DFT results

| formula | symmetry | system | functional | remark | isotropic ⁸⁹Y hyperfine coupling a [MHz] | axial ⁸⁹Y hyperfine coupling b (A∥ = a + 2b) [MHz] |
|---|---|---|---|---|---|---|
| cubic Y2O3 | Ia-3 | vacancy of O, charge +1, spin 1/2, about C1 symmetry, nucleus: Y with 5 O at 2.21 to 2.31 Å, with the most spin | DD-PBE0 on HSE06 geometries | hardly checked against measurements for such a metal; the orbital term is left out, and may be large; the isotropic part lacks core polarization | -60.7 | -6.24 |